Computed values

trigonal elemental selenium (P3$_1$21)
functional: r²SCAN+D3(BJ)
length of lattice vector a: 4.326 Å
lattice parameter c: 5.022 Å
mass per unit volume: 4.835 g/cm^3
mean distance to the closest neighbouring atom: 2.383 Å
minimum first-shell distance around Se: 2.383 Å
longest Se–neighbour distance in the first coordination sphere: 2.383 Å
experimental value: a = 4.366, c = 4.954 Å (hexagonal A8), density 4.8 g/cm³ (grey, 298 K)

Mg4TeSe3 (Pm-3m)
functional: r2SCAN meta-GGA
length of lattice vector a: 5.608 Å
mass per unit volume: 4.348 g/cm^3
mean distance to the closest neighbouring atom: 2.804 Å

MgSn$_4$Se$_5$ (R$\bar{3}$m), under biaxial strain of +1% in the (0001) plane
functional: r2SCAN meta-GGA
length of lattice vector a: 4.227 Å
lattice parameter c: 51.09 Å
mass per unit volume: 5.634 g/cm^3
mean distance to the closest neighbouring atom: 2.952 Å
minimum first-shell distance around Sn: 2.998 Å
longest Sn–neighbour distance in the first coordination sphere: 3.043 Å

IrPt$_5$ (P4/mmm)
functional: r2SCAN meta-GGA
length of lattice vector a: 2.775 Å
lattice parameter c: 11.77 Å
mass per unit volume: 21.39 g/cm^3
mean distance to the closest neighbouring atom: 2.749 Å
mean Ir–neighbor distance (12 nearest neighbors): 2.740 Å

ordered CoPSe$_{0.25}$S$_{0.75}$ (R3)
functional: r2SCAN meta-GGA
length of lattice vector a: 7.724 Å
lattice parameter c: 9.412 Å
mass per unit volume: 5.479 g/cm^3
mean distance to the closest neighbouring atom: 2.199 Å
minimum first-shell distance around Co: 2.216 Å
longest Co–neighbour distance in the first coordination sphere: 2.329 Å

LaHS2 (P21/m), -2% uniaxial strain along [100]
functional: HSE06 hybrid DFT
length of lattice vector a: 5.443 Å
lattice parameter b: 4.534 Å
lattice parameter c: 7.603 Å
mass per unit volume: 3.804 g/cm^3
mean distance to the closest neighbouring atom: 2.097 Å
minimum first-shell distance around H: 1.341 Å

In4Sb3P (Cm), +2% uniaxial strain along [001]
functional: r2SCAN meta-GGA
length of lattice vector a: 16.79 Å
lattice parameter b: 4.486 Å
lattice parameter c: 7.957 Å
mass per unit volume: 5.379 g/cm^3
mean distance to the closest neighbouring atom: 2.715 Å
minimum first-shell distance around Sb: 2.794 Å

Pb2AuI7 (P-1)
functional: r2SCAN meta-GGA
length of lattice vector a: 4.641 Å
lattice parameter b: 7.678 Å
lattice parameter c: 12.46 Å
mass per unit volume: 6.075 g/cm^3
mean distance to the closest neighbouring atom: 2.927 Å
mean Pb–neighbor distance (8 nearest neighbors): 3.447 Å